SnGeTeSe (space group Cm, no. 8) / LAK (remark: doubtful: it includes the strain energy of another functional's geometry) / formation energy referenced to the Cm phases of SnGeTe₂ and SnGeSe₂ 6.818 meV atom⁻¹